Simulation summary

| crystal | symmetry | case | method | result |
|---|---|---|---|---|
| intermetallic SrAuSn | P4/nmm | - | r2SCAN | enthalpy of formation -0.7 eV per atom |
| CaCo$_2$SiSb | Fmm2 | - | SevenNet-l3i5 (machine-learned potential) | maximum phonon frequency at Γ (simulation cell) 344.8 1/cm |
| barium zirconium platinum oxide Ba$_2$ZrPtO$_6$ | Fm$\bar{3}$m | - | PET-OMAD-S (machine-learned potential) | polycrystalline longitudinal sound velocity 5.994 km s⁻¹; transverse sound velocity v$_t$ of the polycrystalline aggregate 3.335 km s⁻¹; elastic Debye temperature θ$_D$ 463.3 K |
| Sc2SiGeO7 | Cm | -1.5% biaxial strain in the (001) plane | PET-OMat-S (machine-learned potential) | strain-induced change in total energy 3.176 meV per atom; avg. in-plane stress (+ = tension) -2.742 GPa |
| Ba2TiS2Te2 | I4/mmm | - | r2SCAN | V/N 30 Å³ per atom |
| TiRuCoP2 | I-4m2 | - | r2SCAN+rVV10 | enthalpy of formation -0.7 eV per atom |
| lithium tin nitride Li$_2$SnN$_2$ | P$\bar{3}$m1 | - | PBEsol+U | orientationally averaged electronic relative permittivity ε$_r$,∞ 6.324; directionally averaged long-wavelength refractive index 2.515; signed birefringence (n$_ε$ − n$_ω$) -0.314 |
| In2Ga2AlSb5 | Imm2 | - | PET-OMAD-S+D3(BJ) (machine-learned potential) | lowest optical-branch frequency at the BZ center (negative for an imaginary mode) 32.94 1/cm; lattice thermal conductivity (κ$_{xx}$ + κ$_{yy}$ + κ$_{zz}$)/3 at room temperature 7.332 W m⁻¹ K⁻¹; Tr(κ$_L$)/3 at room temperature with zero isotopic mass variance 7.375 W m⁻¹ K⁻¹ |